Computed values

the first intermediate in the aqueous cleavage of the Si-Si bond of Si(OH)3-Si(SiH3)3 (a cluster model of silicon) by HF (3 further explicit waters, etchant at 1 mol/L, associative path; at this point: adduct) was studied in ωB97M-V/SMD//B3LYP-D4, where its Wiberg bond index (WBI) for the Si-Si bond to the departing group equals 0.83, its IAO charge on the central Si atom equals 1.60 e, its leaving Si atom charge (IAO) equals -0.27 e and its WBI(Si–F, new bond) equals 0.45.
the third transition state in the aqueous cleavage of the Si-Si bond of SiF3-Si(SiH3)2GeH3 (a cluster model of SiGe) by HF (3 further explicit waters, etchant at 1 mol/L, associative path; at this point: Si-Si breaks and H transfer) was studied in ωB97M-V/SMD//B3LYP-D4, where its Wiberg bond index (WBI) for the Si-Si bond to the departing group equals 0.19, its IAO charge on the central Si atom equals 2.01 e and its leaving Si atom charge (IAO) equals -0.47 e.
the second transition state in the aqueous cleavage of the Si-Si bond of SiHF2-SiH3 (a cluster model of silicon) by F⁻ with NH4⁺ (3 further explicit waters, etchant at 1 mol/L, its parts already together, associative path; at this point: Si-Si breaks) was studied in ωB97M-V/SMD//B3LYP-D4, where its Wiberg bond index (WBI) for the Si-Si bond to the departing group equals 0.23, its IAO charge on the central Si atom equals 1.70 e and its leaving Si atom charge (IAO) equals -0.22 e.
transition state 2 in the aqueous-phase scission of the Si-Si bond of Si(OH)3-Si(SiH3)3, a cluster model of Si, by the F⁻ anion (3 further explicit waters, etchant at 1 mol/L, associative path; at this point: Si-Si breaks) was studied in ωB97M-V/SMD//B3LYP-D4 (remark: the vibrations don't confirm a saddle), where its Wiberg bond index (WBI) for the Si-Si bond to the departing group equals 0.31, its IAO charge on the central Si atom equals 1.87 e and its leaving Si atom charge (IAO) equals -0.53 e.
the intermediate in the aqueous oxidation of the Si-Si bond of SiH(OSiH3)(SiH3)-SiH3 (a cluster model of silicon's native oxide) by H2O2 with F⁻ (3 further explicit waters, etchant at 1 mol/L, its parts already together, multistep oxidation; at this point: adduct) was studied in ωB97M-V/SMD//B3LYP-D4, where its Wiberg bond index (WBI) for the Si-Si bond to the departing group equals 0.94, its IAO charge on the central Si atom equals 0.69 e and its leaving Si atom charge (IAO) equals 0.33 e.
Within ωB97M-V/SMD//B3LYP-D4, the first transition state in the aqueous cleavage of the Si-Si bond of SiH(OH)-Si on an edge of a ten-atom cage cut from silicon and capped with H, as on a (100) face (a cluster model of silicon) by HF2⁻ with NH4⁺ (3 further explicit waters, etchant at 1 mol/L, its parts already together, associative path; at this point: Si-F forms and 2 H transfers) is found to have a Wiberg bond index (WBI) for the Si-Si bond to the departing group of 0.94, an IAO charge on the central Si atom of 0.74 e, a leaving Si atom charge (IAO) of 0.00 e and a forming-bond Si–F Wiberg index of 0.16.
the first intermediate in the aqueous cleavage of the Si-Si bond of SiF3-Si(SiH3)(GeH3)2 (a cluster model of SiGe) by HF (3 further explicit waters, etchant at 1 mol/L, associative path; at this point: adduct) was studied in ωB97M-V/SMD//B3LYP-D4, where its Wiberg bond index (WBI) for the Si-Si bond to the departing group equals 0.87, its IAO charge on the central Si atom equals 1.72 e and its leaving Si atom charge (IAO) equals -0.19 e.
the second transition state in the aqueous oxidation of the Si-Si bond of SiF3-Si(SiH3)(GeH3)2 (a cluster model of SiGe) by H2O2 (3 further explicit waters, etchant at 1 mol/L, multistep oxidation; at this point: 2 Si-O bonds form, Si-Si breaks, O-O breaks and H transfer) was studied in ωB97M-V/SMD//B3LYP-D4, where its Wiberg bond index (WBI) for the Si-Si bond to the departing group equals 0.62, its IAO charge on the central Si atom equals 1.78 e, its leaving Si atom charge (IAO) equals -0.11 e and its forming-bond Si–O Wiberg index equals 0.06.